Computed values

We ran DFT-r2SCAN on a Zn atom (bonded to 4 O; 2.93 Å from the defect) at interstitial H (charge -1; as a hydroxyl; nearest metals Zn at 2.3 Å, Zn at 2.4 Å, Zn at 2.5 Å, Ga at 2.5 Å and Zn at 2.7 Å) in amorphous GaZnO_x (Ga/Zn = 1/5) (remark: such values missed their lab check; a learned potential made the glass; metals trap two of the electrons, and in HSE06 such forms are almost never as stable as charge +1; includes a lasting rearrangement of the glass) and found that its nuclear quadrupole coupling constant C_Q of ⁶⁷Zn is 21.5 MHz and its quadrupolar asymmetry is 0.78. We ran HSE06 on r²SCAN geometries on a Zn atom (bonded to 4 O; 3.65 Å from the defect) at an O vacancy holding one H (charge -1; as H on metal; the missing O was bonded to 2 Ga and 1 Zn; nearest metals Ga at 1.5 Å, Ga at 1.5 Å, Zn at 2.0 Å, Zn at 3.8 Å and In at 3.8 Å) in a-InGaZnO4 (remark: such values missed their lab check; a learned potential made the glass; metals trap two of the electrons, and in HSE06 such forms are almost never as stable as charge +1) and found that its nuclear quadrupole coupling constant C_Q of ⁶⁷Zn is -12.9 MHz. We ran HSE06 on r²SCAN geometries on a Zn atom (bonded to 4 O; 2.69 Å from the defect) at an O vacancy holding one H (charge -1; as H on metal; the missing O was bonded to 2 In and 2 Zn; nearest metals In at 1.7 Å, In at 2.1 Å, Zn at 2.3 Å, Zn at 2.3 Å and In at 3.2 Å) in amorphous mixed oxide of indium, gallium and zinc in the atomic proportions 4:2:3 (remark: such values missed their lab check; a learned potential made the glass; metals trap two of the electrons, and in HSE06 such forms are almost never as stable as charge +1) and found that its nuclear quadrupole coupling constant C_Q of ⁶⁷Zn is 26.8 MHz. When a Zn atom (bonded to 4 O; 3.84 Å from the defect) at an O vacancy (charge 0; the missing O was bonded to 3 In and 1 Zn; nearest metals In at 1.7 Å, Zn at 1.8 Å, In at 2.1 Å, In at 2.6 Å and Zn at 3.5 Å) in amorphous mixed oxide of indium, gallium and zinc in the atomic proportions 2:1:2 is calculated with DFT-r2SCAN (remark: such values missed their lab check; a learned potential made the glass), the nuclear quadrupole coupling constant C_Q of ⁶⁷Zn is -24.2 MHz and the quadrupolar asymmetry is 0.55. When a Zn atom (with a share of the trapped electrons; neighbours O at 2.02, 2.02 and 2.04 Å; nearest metal In at 2.75 Å; 1.69 Å from the defect) at an O vacancy (charge 0; the missing O was bonded to 3 In and 1 Zn; nearest metals Zn at 1.7 Å, In at 2.0 Å, In at 2.2 Å, In at 2.8 Å and Zn at 3.0 Å) in amorphous mixed oxide of indium, gallium and zinc in the atomic proportions 5:1:3 is calculated with DFT-r2SCAN (remark: such values missed their lab check; a learned potential made the glass; it may ionize in a larger cell), the nuclear quadrupole coupling constant C_Q of ⁶⁷Zn is 11.3 MHz and the quadrupolar asymmetry is 0.57. We ran HSE06 on r²SCAN geometries on a Zn atom (bonded to 4 O at 1.92 to 2.00 Å) in amorphous GaZnO_x (Ga/Zn = 1/2) (defect-free, melt-quenched sample 5) (remark: such values missed their lab check; a learned potential made the glass) and found that its nuclear quadrupole coupling constant C_Q of ⁶⁷Zn is -14.4 MHz. When a Zn atom (bonded to 4 O at 1.92 to 2.18 Å) in amorphous mixed oxide of indium, gallium and zinc in the atomic proportions 1:3:6 (defect-free, melt-quenched sample 6) is calculated with DFT-r2SCAN (remark: such values missed their lab check; a learned potential made the glass), the nuclear quadrupole coupling constant C_Q of ⁶⁷Zn is 24.2 MHz and the quadrupolar asymmetry is 0.19. When a Zn atom (bonded to 4 O at 1.92 to 2.03 Å) in amorphous mixed oxide of indium, gallium and zinc in the atomic proportions 10:1:1 (defect-free, melt-quenched sample 5) is calculated with DFT-r2SCAN (remark: such values missed their lab check; a learned potential made the glass), the nuclear quadrupole coupling constant C_Q of ⁶⁷Zn is 19.1 MHz and the quadrupolar asymmetry is 0.24.